DFT results

crystal	case	functional	remark	result
chlorine substituting for oxygen in amorphous indium gallium zinc oxide (In:Ga:Zn = 1:3:2)	oxygen position formerly bound to gallium (1.89 Å) and zinc (1.99, 1.99, 2.00 Å), electron chemical potential at the CBM, atomic references ½Cl₂ and ½O₂	HSE06 hybrid DFT	a learned potential made the glass; not checked against measurements; one site in one model; the ion has left its site, so it's more like an interstitial near a neutral vacancy; includes a lasting rearrangement of the glass	E_form, charge state -1 3.50 eV
B2 adsorbed at the Ni-terminated (100) face of δ-Ni₂Si, with axes b < a < c	-	rev-vdW-DF2	this method missed its lab check	formation energy referenced to gas-phase BH₃ and H₂ -1.07 eV
C2 adsorbed on Co/Si-terminated CoSi(100) precovered with 15.4 Si per nm²	1.17 nm² cell	RPBE//rev-vdW-DF2	the same calculation in rev-vdW-DF2 missed its lab check on clean surfaces; the surface itself rearranges	formation energy referenced to gas-phase CH₄ and H₂ 4.42 eV; ΔE_ads relative to the clean surface (positive = weaker adsorption) -0.11 eV
AlI₂ adsorbed on the Al/Co-terminated CoAl(110) surface	-	rev-vdW-DF2	this method missed its lab check; a bond is so stretched that an adsorbate may be little more than its pieces; some starts fell apart, so it may be short-lived	formation energy referenced to solid Al and gas-phase HI and H₂ -4.60 eV
interstitial molecular O₂ in low-density amorphous InGaZnO₄ (ρ = 5.53 g/cm³)	site beside a cavity, triplet O₂ when q = 0, no metal–O bond at either end, n-type limit with EF at the CBM, vs. O₂ gas	DD-PBE0	a learned potential made the glass; not checked against measurements, and a related check on crystals missed; without dispersion; one site in one model; includes a lasting rearrangement of the glass	E_form, charge state -1 -0.33 eV
CH2N adsorbed on Si-terminated TaSi2(10-12)	-	RPBE//rev-vdW-DF2	the same calculation in rev-vdW-DF2 missed its lab check; the surface itself rearranges	formation energy E_f with respect to gaseous CH₄, NH₃ and H₂ 1.41 eV
Al(CH3CH(CH2)CH3)2 adsorbed on Al-terminated γ-TiAl(110)	-	optB88-vdW//rev-vdW-DF2	the same calculation in rev-vdW-DF2 missed its lab check; some starts fell apart, so it may be short-lived	formation energy referenced to solid Al and gas-phase CH₄ and H₂ 3.78 eV
an O vacancy near the interface of amorphous HfO2 on amorphous InGa3Zn2O8	1.4 Å into the amorphous InGa3Zn2O8 from interface 1, at a site bonded to 2 Ga + 1 Hf, Fermi level at the VBM of amorphous InGa3Zn2O8, against O2 molecules	HSE06 hybrid DFT	one site in one model; includes a wider rearrangement of the stack; not converged with the cell's size; a lower structure may be missing; not checked against measurements	E_form(q = +2) -3.77 eV
self-trapped hole center in the peroxide configuration (q = +2) in amorphous In-Ga-Zn oxide (1:1:2 cation ratio)	on atoms within a few Å of an O site at the top of the valence band, originally bonded to Ga at 1.82 Å, Zn at 1.90 Å, Zn at 2.03 Å, Zn at 2.22 Å, Fermi level at the conduction band minimum, against the perfect film	r2SCAN meta-GGA	a learned potential made the glass; not checked against measurements, and a related check on crystals missed; one site in one model; the holes would rather be in the valence band	E_form, charge state +2 3.17 eV
C₂H₅ adsorbed on the Cu(111) surface	-	optB88-vdW//rev-vdW-DF2	the same calculation in rev-vdW-DF2 missed its lab check	formation energy referenced to gas-phase CH₄ and H₂ 1.61 eV
SiHCl2 adsorbed on Si-terminated tetragonal MoSi2(112) precovered with 9.7 N per nm²	1.24 nm² cell	optB88-vdW//rev-vdW-DF2	the same calculation in rev-vdW-DF2 missed its lab check on clean surfaces; the surface itself rearranges; the layer has a lower arrangement that the search missed; may include a further rebuilding of the surface	formation energy E_f with respect to gaseous HCl, SiH₄ and H₂ -2.90 eV
PH₂ adsorbed on the Pt(111) surface	-	r2SCAN+rVV10//rev-vdW-DF2	the same calculation in rev-vdW-DF2 missed its lab check	formation energy referenced to gas-phase PH₃ and H₂ -2.44 eV
WO2(CH3)Cl adsorbed on W(110)	-	rev-vdW-DF2	this method missed its lab check; some starts fell apart, so it may be short-lived	energy of formation from W(s), CH₄(g), HCl(g), H₂O(g) and H₂(g) -3.34 eV
CCHCHCHCCHC adsorbed on the Ni(111) surface	-	rev-vdW-DF2	this method missed its lab check	formation energy referenced to gas-phase CH₄ and H₂ 7.89 eV
a-In-Zn-O (In:Zn = 1:3) containing an O_i defect	at a site where it rests at charge 0 as a peroxide ion, with O bonded to Zn at 2.12 Å, In at 2.16 Å, and O bonded to Zn at 1.99 Å, Zn at 2.04 Å, Zn at 2.13 Å, Fermi level at the conduction band minimum, against ½O2	HSE06 (relaxed in HSE06)	a learned potential made the glass; not checked against measurements, and a related check on crystals missed; one site in one model	E_form, charge state 0 0.69 eV; E_form, charge state -1 0.26 eV; E_form, charge state -2 -0.65 eV
interstitial H near the interface of SiO₂ on Si₀.₇₅Ge₀.₂₅(110) strained to Si	5.2 Å into the amorphous SiO2 from interface 2, bonded to 1 O at charge +1, bonded to 1 Si at charge -1, Fermi level at the VBM of Si0.75Ge0.25, against H2 molecules	HISS	one site in one model; not checked against measurements	E_form(q = 0) 2.36 eV
chlorine substituting for oxygen in amorphous indium gallium zinc oxide (In:Ga:Zn = 2:1:1)	mean over sites, EF = E_CBM, vs. ½Cl₂ and ½O₂	HISS	a learned potential made the glass; not checked against measurements	E_form, charge state +1 2.42 eV
CH₃CHI adsorbed on the Rh(111) surface	-	RPBE//rev-vdW-DF2	the same calculation in rev-vdW-DF2 missed its lab check; some starts fell apart, so it may be short-lived	formation energy E_f with respect to gaseous CH₄, HI and H₂ 3.27 eV
interstitial H near the a-HfO₂/a-In₂O₃ interface	distance to interface 2 = 5.4 Å, in a-HfO₂, CN(O) = 1 at q = +1, CN(Hf) = 2 at q = -1, EF - E_VBM(a-In₂O₃) = 0, μ referenced to H₂ molecules	HSE06 hybrid DFT	one site in one model; not checked against measurements	E_form(q = +1) -3.11 eV; E_form(q = 0) 2.47 eV; E_form(q = -1) 3.78 eV
N-doped amorphous Ga-Zn-O (one N_O, Ga:Zn = 1:5)	O site, pre-defect bonds 1.82/1.84 Å to Ga and 1.98 Å to Zn, EF = EC, vs. ½N₂ and ½O₂	HSE06 hybrid DFT	a learned potential made the glass; not checked against measurements, and a related check on crystals missed; a single hole may be bound too weakly; one site in one model	E_form, charge state 0 4.74 eV
atomic O adsorbed on Si-terminated Mo3Si(110)	-	r2SCAN+rVV10//rev-vdW-DF2	the same calculation in rev-vdW-DF2 missed its lab check	formation energy referenced to gas-phase H₂O and H₂ -0.60 eV
adsorbed Mo atom on O-covered Mo(110) (O coverage 8.0 nm⁻²)	supercell area of 1.12 nm²	r2SCAN+rVV10//rev-vdW-DF2	the same calculation in rev-vdW-DF2 missed its lab check on clean surfaces	formation energy relative to the Mo bulk phase 1.97 eV; ΔE_ads relative to the clean surface (positive = weaker adsorption) 0.79 eV
an O vacancy near the interface of amorphous SiO2 on amorphous InGaZnO4 (model 2)	0.5 Å into the amorphous SiO2 from interface 2, at a site bonded to 1 Si + 2 Zn, Fermi level at the VBM of amorphous InGaZnO4, against O2 molecules	r2SCAN meta-GGA	one site in one model; includes a wider rearrangement of the stack; not converged with the cell's size; not checked against measurements	E_form(q = +2) 1.39 eV
a-In-Zn-O (In:Zn = 2:1) containing an O_i defect	at a site where it rests at charge 0 as a peroxide ion, with O bonded to In at 2.20 Å, In at 2.26 Å, and O bonded to In at 2.18 Å, In at 2.26 Å, In at 2.31 Å, Fermi level at the conduction band minimum, against ½O2	DD-PBE0	a learned potential made the glass; not checked against measurements, and a related check on crystals missed; a single hole may be bound too weakly; one site in one model	E_form, charge state -1 0.34 eV
Ir(111) with adsorbed cyclo-CH(O)CHCH₂CH₂CHCH	-	optB88-vdW//rev-vdW-DF2	the same calculation in rev-vdW-DF2 missed its lab check	formation energy E_f with respect to gaseous H₂O, CH₄ and H₂ 5.04 eV
a-In-Ga-O (In:Ga = 1:1) containing an O_i defect	at a site where it rests at charge 0 as a peroxide ion, with O bonded to Ga at 1.93 Å, Ga at 1.94 Å, and O bonded to Ga at 1.98 Å, In at 2.15 Å, Fermi level at the conduction band minimum, against ½O2	HSE06 hybrid DFT	a learned potential made the glass; not checked against measurements, and a related check on crystals missed; one site in one model; includes a lasting rearrangement of the glass	E_form, charge state -2 -1.41 eV
Ta(C₂H₄)Cl₄ on Al-terminated Al₃Ta(110)	-	r2SCAN+rVV10//rev-vdW-DF2	the same calculation in rev-vdW-DF2 missed its lab check	formation energy taking Ta(s), CH₄(g), HCl(g) and H₂(g) as the reference states -3.64 eV
interstitial O in a non-crystalline In-Ga-Zn mixed oxide (In:Ga:Zn = 4:1:1 by moles of metal)	at a site where it rests at charge 0 as a peroxide ion, with O bonded to Zn at 2.08 Å, In at 2.16 Å, and O bonded to In at 2.18 Å, In at 2.31 Å, Zn at 2.36 Å, Fermi level at the conduction band minimum, against ½O2	DD-PBE0	a learned potential made the glass; not checked against measurements, and a related check on crystals missed; a single hole may be bound too weakly; one site in one model	E_form, charge state -1 0.25 eV
self-localized holes in the peroxide configuration (q = +2) in an amorphous Ga-Zn-O network with 5 Ga to every 1 Zn	within a few Å of an O site at EV, initially d(O–Ga) = 1.88, 1.91 Å and d(O–Zn) = 1.92 Å, EF = EC, vs. defect-free film	HSE06 hybrid DFT	a learned potential made the glass; not checked against measurements, and a related check on crystals missed; one site in one model	E_form, charge state +2 5.19 eV
NH adsorbed on the N/Ti-terminated TiN(100) surface	-	r2SCAN+rVV10//rev-vdW-DF2	the same calculation in rev-vdW-DF2 missed its lab check	formation energy referenced to gas-phase NH₃ and H₂ 0.51 eV
Si-terminated TiSi(210) slab with CH₃NCH adsorbed (bulk axes b < c < a)	-	rev-vdW-DF2	this method missed its lab check	formation energy E_f with respect to gaseous CH₄, NH₃ and H₂ 1.88 eV
Me-amd adsorbed on Si-terminated NiSi2(111)	Me-amd: N,N'-dimethylacetamidinate	r2SCAN+rVV10//rev-vdW-DF2	the same calculation in rev-vdW-DF2 missed its lab check	formation energy E_f with respect to gaseous CH₄, NH₃ and H₂ 3.48 eV